Simulation summary

r2SCAN ΔSCF on r2SCAN+rVV10 geometries gives a Xe atom (no bond to the surface) of reacted XeF2 (split into Xe (with no bond to the surface) and 2 × F (on Hf)) on a-HfO2 with F coverage of 6.7 nm⁻² (θ = 0.84 nm⁻²) (remark: not checked against measurements; one small patch, and a learned potential made the glass; the surface is metastable, as it has a lower form; other products may be lower) a core-level Xe 3d5/2 binding-energy shift (relative to Xe bonded to 2 F in gaseous XeF2) of -4.46 eV, an initial-state part of the Xe 3d5/2 shift (relative to Xe bonded to 2 F in gaseous XeF2) of -3.54 eV and a final-state (screening) part of the Xe 3d5/2 shift (relative to Xe bonded to 2 F in gaseous XeF2) of -0.92 eV.